First-principles data

Task: estimate the r2SCAN+rVV10 result for the band of the umbrella of GeH3 bonded to Ge (2 modes per cell) at the reacting site after the step Ge2H6(g) → GeH3* + GeH3* (at the two atoms of one dimer (bare Ge and bare Ge)) on otherwise H-covered Si(001)-2×1 (2.4 nm² cell) (remark: the product may have lower forms).
Answer: harmonic wavenumber (intensity-weighted mean) 764 cm-1 and harmonic wavenumber with D in place of H 548 cm-1

Q: What does r2SCAN+rVV10 give for the band of the wag of CH2 bonded to C and Si (mixed with the rock of CH3 bonded to C; one mode per cell) at the reacting site after the step O-H* + Si(nPr)(OMe)3 → O-Si(nPr)(OMe)2* + MeOH on hydroxylated α-cristobalite SiO2(101) (single silanols, 4.9 OH/nm²) (1.6 nm² cell) (remark: such values missed their lab check in r2SCAN+rVV10; the product may have lower forms)?
A: The harmonic wavenumber is 1238 cm-1.